According to r2SCAN, a Zn atom (bonded to 4 O; 3.67 Å from the defect) at interstitial H (charge -1; as a hydroxyl; nearest metals Zn at 2.5 Å, Zn at 2.5 Å, Zn at 3.2 Å, Ga at 3.6 Å and In at 3.6 Å) in amorphous InGaZnO4 of low density (4.75 g/cm³) (remark: not checked against measurements; a learned potential made the glass; metals trap two of the electrons, and in HSE06 such forms are almost never as stable as charge +1; without the cell's charged background, about 0.2 eV higher per unit of positive charge; with the core hole its sign may differ) has a Zn 1s XPS binding energy shift (initial-state approximation) referenced to the mean of all Zn sites in the defect-free film of 0.28 eV and an initial-state zinc 1s core-electron binding energy minus that of the same atom without the defect of 0.01 eV.
At the r2SCAN level, a Zn atom (bonded to 4 O; 3.46 Å from the defect) at interstitial H (charge -1; as H on metal; nearest metals Zn at 1.6 Å, In at 2.0 Å, Zn at 2.8 Å, Zn at 3.5 Å and Zn at 3.6 Å) in amorphous phase of In-Ga-Zn-O with 2:1:2 cation stoichiometry (remark: not checked against measurements; a learned potential made the glass; usually not the lowest form at this charge; without the cell's charged background, about 0.2 eV higher per unit of positive charge; with the core hole its sign may differ) shows a Zn 1s XPS binding energy shift (initial-state approximation) referenced to the mean of all Zn sites in the defect-free film of -0.21 eV and an initial-state zinc 1s core-electron binding energy minus that of the same atom without the defect of -0.06 eV.